Computed values

[HSE06] Ta3ZrVN5 (P3m1): average DOS within approximately ±0.2 eV of the Fermi level = 0.156 states/eV per atom
[PBEsol] BaLaNi2Ru2Ge4 (C222): average DOS within approximately ±0.2 eV of the Fermi level = 0.614 states/eV per atom, G_H = 52.90 GPa, VRH-averaged elastic modulus E = 133.6 GPa, Voigt-Reuss-Hill Poisson ratio ν_VRH = 0.263, v_L (polycrystal) = 4.546 km s⁻¹, polycrystalline transverse sound velocity = 2.578 km s⁻¹
[WC] La3O2S (P-3m1): average DOS within approximately ±0.2 eV of the Fermi level = 0.444 states/eV per atom
[HSE06] TaMo2N3 (R32): average DOS within approximately ±0.2 eV of the Fermi level = 0.426 states/eV per atom
[r²SCAN] ScAg5 (P-62m): average DOS within approximately ±0.2 eV of the Fermi level = 0.511 states/eV per atom, Drude ħω_p (rms average over x, y and z) = 5.113 eV, ab-plane unscreened plasma frequency = 4.641 eV, Drude plasma energy ħω_p along the c axis = 5.946 eV, orientationally averaged ρλ figure of merit = 13.13 10⁻¹⁶ Ω m², in-plane ρλ product = 15.15 10⁻¹⁶ Ω m²
[AM05] In3GaP2Sb2 (R3m), +1.2% biaxial strain in the (0001) plane: average DOS within approximately ±0.2 eV of the Fermi level = 0.039 states/eV per atom
[r2SCAN+SOC] HfV3P2 (I4mm), +0.75% biaxial strain in the (110) plane: average DOS within approximately ±0.2 eV of the Fermi level = 0.729 states/eV per atom, elastic strain energy = 2.279 meV atom⁻¹, ⟨σ_∥⟩ (tension positive) = 3.376 GPa
[revTPSS] RuPdAl2 (Fm-3m): average DOS within approximately ±0.2 eV of the Fermi level = 0.350 states/eV per atom, Fermi velocity averaged over the Fermi surface = 4.846 10⁵ m/s